AlN, Be_Al-Ti_Al, charge -1, spin 1/2, about Cs symmetry, nucleus: Al with 4 N at 1.88 to 1.90 Å, 2.94 Å from the atom with the most spin, mean of 2 alike | HSE06 (remark: the isotropic part lacks core polarization) | principal ²⁷Al hyperfine coupling of smallest magnitude 12.8 MHz | ²⁷Al principal hyperfine constant Aii (middle in magnitude) 13.7 MHz | largest-magnitude principal component of A(²⁷Al) 15.1 MHz